Simulation summary

TASK predicts that Ga substituting for Al near the a-Al2O3/a-InGaZn4O7 interface (z = 0.0 Å into a-InGaZn4O7 (z = 0 at interface 2), bonding neighbors: 4 O) (remark: one site in one model; shallow levels aren't counted) has a charge state stable throughout the band gap of amorphous InGaZn4O7 of 0.00 e.